| Crystal | Space group | System | Functional | Remark | E_form [eV/atom] |
|---|---|---|---|---|---|
| BaAuSn | Imm2 | - | MS0 | doubtful: it includes the strain energy of another functional's geometry | -0.83 |
| InAlSe2 | Cc | - | BEEF-vdW | doubtful: it includes the strain energy of another functional's geometry | -0.64 |
| V2CdBr6 | No. 12 | 2D sheet, layer count 1 | rVV10 | not the ground state | -1.03 |
| HBiSe2O6 | No. 36 | - | HSE06+D3(BJ) | doubtful: it includes the strain energy of another functional's geometry | -0.91 |
| TaPt | No. 123 | - | r2SCAN+SOC | - | -0.69 |
| SrAu2Zn2 | P4/nmm | - | TM | doubtful: it includes the strain energy of another functional's geometry | -0.38 |
| ordered IrI0.5Br2.5 | No. 1 | - | rev-vdW-DF2 | - | -0.51 |
| Lu8O8H7F | R3m | - | r2SCAN meta-GGA | - | -2.66 |
| Cs2KCrBr6 | Fm-3m | - | SevenNet-0 (machine-learned potential) | - | -1.54 |
| Zr12ON3 | No. 149 | - | r2SCAN meta-GGA | - | -1.16 |
| V3NiPt | No. 63 | - | r2SCAN meta-GGA | - | -0.35 |
| Y8As3Te4S | R-3m | - | DFT-LDA | doubtful: it includes the strain energy of another functional's geometry | -1.67 |
| RbBeI3 | No. 12 | - | DFT (PBEsol) | - | -1.14 |
| Mn2ZrWO8 | No. 65 | - | DFT (PBEsol) | not the ground state | -2.24 |
| Ta4NbW11 | P-4m2 | - | rev-vdW-DF2 | doubtful: it includes the strain energy of another functional's geometry | -0.09 |
| Ti2RhPtCuAgAl2 | I-4 | - | DFT-LDA | doubtful: it includes the strain energy of another functional's geometry | -0.61 |
| ordered Ba0.875Sr0.125S | No. 187 | - | HSE06 hybrid DFT | - | -2.22 |
| Ti4NbVSi4 | No. 83 | - | mBEEF | - | -0.69 |
| TiNb2Mn3 | No. 123 | - | mBEEF | doubtful: it includes the strain energy of another functional's geometry | -0.11 |
| Ta3NbV | No. 12 | - | HSE06 hybrid DFT | - | 0.04 |
| ScAsO4 | No. 63 | - | GAM | - | -2.03 |
| TaMo2S6 | No. 8 | 2D sheet, layer count 1 | rVV10 | - | -0.93 |
| BiSO3F | No. 11 | - | DFT (PBEsol) | - | -1.53 |
| Cs2AgCuCl6 | No. 139 | - | r2SCAN meta-GGA | - | -1.36 |